DFT results

(100) cleavage through a layer of substitutional Y on Cu sites in Cu (Fm-3m) (Y areal density 3.92 nm⁻², i.e. 1 per 4 in-plane primitive cells, uncharged cell, interlayer spacing 1.79 Å at the cut) was studied in RPBE on rescaled r2SCAN geometries (remark: not checked against measurements), where its change in the work of rigid separation from the pure host value, per yttrium atom equals -0.44 eV, its peak cohesive stress in unrelaxed cleavage, approximated by the stress at r2SCAN's peak-stress opening equals 15.3 GPa and its peak traction change Δσ_max/σ_max,0 relative to the pure crystal (estimated at the r²SCAN peak opening) equals -16.1 %.